K2NaVO8 (space group I-42m) was studied in DD-RSH-CAM, where its calculated E_gap equals 6.11 eV.

Within r²SCAN, Br6 Ca1 Pt1 (space group No. 148) is found to have a cell volume per atom of 29.2 Å^3/atom.

Within AM05, Ni1 Rh2 V1 (space group No. 123) is found to have a cell volume per atom of 12.4 Å^3/atom.

MgH2 (space group Pnma) was studied in r²SCAN, where its GH equals 28.55 GPa, its Young's modulus (Voigt–Reuss–Hill average) equals 74.70 GPa, its energy difference ΔE vs. the rutile-type polymorph equals 95.13 meV atom⁻¹, its ν (Hill average) equals 0.308 and its longitudinal acoustic velocity (polycrystalline average) equals 7.551 km s⁻¹.

ordered In0.5Al0.5Sb0.75As0.25 (space group No. 160) was studied in MACE-MPA-0 (machine-learned potential), where its lowest optical phonon frequency at Γ (imaginary shown as negative) equals 31.39 1/cm.

Al1 C1 La2 Sr1 (space group No. 123) was studied in r²SCAN, where its heat of formation equals -0.13 eV per atom.

Within GGA-PBEsol, Cd2 Rb2 Sn1 Te4 (space group No. 12) (in the Rb2SnZn2Te4 lattice) is found to have a lowest optical phonon frequency at Γ (imaginary shown as negative) of 38.23 1/cm.

Within HSEsol, 2H-VTe2 is found to have a calculated E_gap of 0.00 eV.

Within HSE, ordered Hf0.25Ti0.25Zr1.5Pd (space group No. 107) is found to have a density of states N(E) averaged over approximately EF ± 0.4 eV of 0.552 states/eV per atom and a ΔH_mix relative to HfZr3Pd2 (P4mm) and TiZr3Pd2 (P4mm) of 3.653 meV atom⁻¹.

ordered In0.8Al0.2As (space group No. 82) was studied in PET-OMat-S (machine-learned potential), where its heat of formation equals -0.28 eV per atom.

Al5 Ge3 (space group No. 65) was studied in WC (remark: doubtful), where its density of states N(E) averaged over approximately EF ± 0.2 eV equals 0.404 states/eV per atom.

Br1 F3 N4 Th4 (space group No. 107) was studied in r²SCAN, where its electron band mass equals 0.92 m₀.

Within r²SCAN, Pd3NaAg2O6 (space group P2/m) is found to have a lowest optical phonon frequency at Γ (imaginary shown as negative) of 92.26 1/cm.

P1 Pd3 Y1 (space group No. 107) was studied in HSE, where its calculated E_gap equals 0.00 eV.

Within GGA-PBEsol, Au3 Cu1 Mg2 Y2 (space group No. 107) is found to have a C33 of 126.0 GPa, a C44 of 35.94 GPa, a ν (Hill average) of 0.331, a longitudinal acoustic velocity (polycrystalline average) of 3.691 km s⁻¹, a transverse elastic wave velocity in the polycrystal of 1.853 km s⁻¹ and a Debye temperature (elastic) of 230.1 K.

Within HSE, Cu2 Ni1 Zn1 (space group No. 123) (remark: doubtful: it includes the strain energy of another functional's geometry) is found to have a heat of formation of -0.10 eV per atom.